Compound & System & Method & Computed band gap [eV] & observed \\
\hline
pyrite-type ZnS2 & - & r2SCANh & 2.47 & band gap 2.7 eV \\
tetragonal TlInSe2 & using the r2SCAN-rVV10 relaxed structure & DD-r2SCANH with spin-orbit coupling & 1.21 & band gap 1.22 eV (single crystal, 300 K, indirect) \\